Computed values

[r²SCAN] Ti5FeSn3 (space group Pbcm): nearest neighbours (Ti–Fe) = 2.55 Å, nearest neighbours (Ti–Sn) = 2.76 Å, nearest neighbours (Ti–Ti) = 2.77 Å
[r²SCAN] Pt6CdSn (space group P4/mmm): nearest neighbours (Pt–Pt) = 2.82 Å, nearest neighbours (Pt–Cd) = 2.83 Å, nearest neighbours (Pt–Sn) = 2.83 Å
[r²SCAN] hexagonal Ba2Mg6Ge3 (space group P-62m, #189): nearest neighbours (Mg–Ge) = 2.70 Å, nearest neighbours (Ba–Mg) = 3.52 Å
[r²SCAN+U] RbLi2CeI6 (space group R3): nearest neighbours (Li–I) = 2.96 Å, nearest neighbours (Ce–I) = 3.16 Å, nearest neighbours (Rb–I) = 3.53 Å
[r²SCAN] monoclinic La8CoAl2 (space group C2/m, #12): nearest neighbours (La–Co) = 2.54 Å, nearest neighbours (La–La) = 3.00 Å, nearest neighbours (La–Al) = 3.31 Å
[r²SCAN+rVV10] trigonal SrSn2Te3 (space group P-3m1, #164): nearest neighbours (Sn–Te) = 3.19 Å, nearest neighbours (Sr–Te) = 3.31 Å
[r²SCAN] rhombohedral CsK2SbF6 (space group R3, #146): nearest neighbours (Sb–F) = 2.04 Å, nearest neighbours (K–F) = 2.55 Å, nearest neighbours (Cs–F) = 2.92 Å
[r²SCAN] hexagonal Y10FeAl3 (space group P63/mmc, #194): nearest neighbours (Y–Fe) = 2.76 Å, nearest neighbours (Y–Al) = 3.05 Å
[r²SCAN] Zr6CN (space group P-31c): nearest neighbours (Zr–N) = 2.27 Å, nearest neighbours (Zr–C) = 2.30 Å
[r²SCAN] L12 ScIn3: nearest neighbours (Sc–In) = 3.18 Å
[r²SCAN+rVV10] triclinic C21H18O7 (space group P1, #1): nearest neighbours (H–O) = 1.07 Å, nearest neighbours (C–H) = 1.08 Å, nearest neighbours (C–O) = 1.21 Å, nearest neighbours (C–C) = 1.36 Å
[r²SCAN+U] monoclinic Zn2FeTaO6 (space group P21/m, #11): nearest neighbours (Ta–O) = 1.96 Å, nearest neighbours (Zn–O) = 1.98 Å, nearest neighbours (Fe–O) = 2.02 Å
[r²SCAN] tetragonal Ba2Pt3InSn4 (space group P-4m2, #115): nearest neighbours (Pt–Sn) = 2.69 Å, nearest neighbours (In–Sn) = 2.86 Å, nearest neighbours (Ba–Sn) = 3.58 Å
[r²SCAN] rhombohedral Ba7SrCu7CoO24 (space group R3m, #160): nearest neighbours (Co–O) = 1.88 Å, nearest neighbours (Cu–O) = 1.95 Å, nearest neighbours (Sr–O) = 2.69 Å, nearest neighbours (Ba–O) = 2.76 Å
[r²SCAN] LaPuN2I (space group P21/m): nearest neighbours (Pu–N) = 2.15 Å, nearest neighbours (La–N) = 2.38 Å, nearest neighbours (Pu–I) = 3.44 Å
[r²SCAN] Y3PtAu2In3 (space group P-62m): nearest neighbours (Pt–In) = 2.78 Å, nearest neighbours (Au–In) = 2.90 Å, nearest neighbours (Y–Au) = 3.06 Å
[r²SCAN+rVV10] NiThI (space group C2/m): nearest neighbours (Ni–Ni) = 2.37 Å, nearest neighbours (Ni–Th) = 2.68 Å, nearest neighbours (Th–I) = 3.33 Å
[r²SCAN+rVV10] tetragonal C4H16Cl2N8NiS4 (space group I4, #79): nearest neighbours (N–H) = 1.01 Å, nearest neighbours (C–N) = 1.33 Å, nearest neighbours (C–S) = 1.72 Å, nearest neighbours (H–Cl) = 2.31 Å, nearest neighbours (Ni–Cl) = 2.40 Å
[r²SCAN] triclinic BaPt6Si4 (space group P1, #1): nearest neighbours (Pt–Si) = 2.28 Å, nearest neighbours (Ba–Pt) = 3.16 Å
[r²SCAN] rhombohedral CuGaF6 (space group R-3, #148): nearest neighbours (Cu–F) = 1.89 Å, nearest neighbours (Ga–F) = 1.89 Å
[r²SCAN] rhombohedral ordered Rb0.5Na0.5GaH4 (space group R-3, #148): nearest neighbours (Ga–H) = 1.58 Å, nearest neighbours (Na–H) = 2.32 Å, nearest neighbours (Rb–H) = 3.02 Å
[r²SCAN] monoclinic Ca3Zn3Ga (space group C2/m, #12): nearest neighbours (Zn–Zn) = 2.54 Å, nearest neighbours (Zn–Ga) = 2.56 Å, nearest neighbours (Ca–Zn) = 3.07 Å
[r²SCAN] tetragonal LaTiNbIr2 (space group I-4m2, #119): nearest neighbours (Nb–Ir) = 2.57 Å, nearest neighbours (Ti–Ir) = 2.57 Å, nearest neighbours (La–Ir) = 3.39 Å
[r²SCAN] cubic LaNi4Ag (space group F-43m, #216): nearest neighbours (Ni–Ni) = 2.48 Å, nearest neighbours (Ni–Ag) = 2.93 Å, nearest neighbours (La–Ni) = 2.94 Å